Within HSE06 ΔSCF on r²SCAN+rVV10 geometries, a C atom (in a molecule with no bond to the surface; bonded to 2 H, O and C; one of 4 alike) of intact adsorbed Si(OEt)4 on α-cristobalite SiO2 (101) with silanol number α_OH = 4.9 nm⁻² (single silanols) (surface coverage 0.61 nm⁻²) (remark: its lab check passed, but had no case like this) is found to have a C 1s core ionization energy (relative to the vacuum level of the surface with no adsorbate, calibrated using one experimental peak) of 292.49 eV.